- methylated amorphous SiO₂ as a model for SiOCH, with 2.8 Si–CH₃ nm⁻² and 1.4 OH nm⁻², isopropoxodimethylaluminium adsorbed, slab cell with a surface area of 1.45 nm²: HSE06-D3(BJ)//r2SCAN+rVV10 (remark: not checked against measurements; one patch of a glass that a learned potential made; the slab may have a lower form) molecular adsorption energy (negative if bound) -1.52 eV